Calculated properties

With HSE06 hybrid DFT, we obtain for Sr4ZnIn3 (space group P4/mmm, no. 123) a density of states within about 0.2 eV of the Fermi level of 0.568 states/eV per atom. Calculations on a neutral v_Sr center in rock-salt SrS (space group Fm-3m, no. 225) (32-atom simulation cell, S-rich chemical potentials) with r2SCAN meta-GGA yield a formation energy of 3.24 eV.